Calculated properties

DD-PBE0 on HSE06 geometries gives an oxygen self-interstitial in HfO₂ [Pca2₁, no. 29] (charge -1, spin 1/2, about C1 symmetry, nucleus: O with 1 O at 2.00 Å and 3 Hf at 2.06 to 2.32 Å, part of the defect, 2.0 Å from the atom with the most spin) (remark: this charge is never the stable one; the electron may be partly the host's own) an isotropic ¹⁷O hyperfine coupling a of -82.4 MHz, an axial ¹⁷O hyperfine coupling b (A∥ = a + 2b) of -60.9 MHz, a quadrupole coupling eQVzz/h of ¹⁷O of -6.31 MHz and a net spin on the atom (in its Voronoi cell) of 0.370 electrons. RPBE gives the C11b MoSi₂(110)/TiN(111)/C11b MoSi₂(110) junction with 11 atomic layers of N-terminated rock-salt TiN (listed from the bottom up, matched at 3:7:3 surface cells, strained by up to 0.8%, each crystal's close-packed rows turned from the last one's by 19° then 19°) (remark: the same calculation in r2SCAN missed its lab check; an idealized interface) a work of adhesion (between the TiN and the upper MoSi2) of 1.85 J/m². DFT (r2SCAN) gives S_Al at the (101)[010] symmetric tilt grain boundary in θ-CuAl₂ (one solute atom per 0.92 nm²) (remark: not checked against measurements; a lower structure of the clean boundary exists) a Rice-Wang change in the work of separation per solute atom (negative if embrittling) (solute left where the cleavage finds it) of -0.73 eV, a change in the work of separation per area (solute left where the cleavage finds it) of -0.13 J/m² and a free-surface segregation energy from a substitutional site in bulk CuAl2 (negative if bound) (solute left where the cleavage finds it) of -1.20 eV. PBEsol ΔSCF on r²SCAN+rVV10 geometries gives a C atom (bonded to 3 H and Ga, and to Mo of the surface) of intact adsorbed GaMe3 on Mo(110) with half a monolayer of O adsorbed at three-fold hollows in a (2×1) pattern (coverage 0.89 per nm²) (remark: not checked against measurements; at best metastable, as a reacted form is lower) a core-level C 1s binding-energy shift (relative to C bonded to 3 H and Ga in gaseous GaMe3, after adding the adsorbate-free surface's work function) of -1.09 eV.